compound  symmetry  theory  volume [Å³/atom]
Ti3ReS5Se3  P3m1  PBE+D3(BJ)  19.1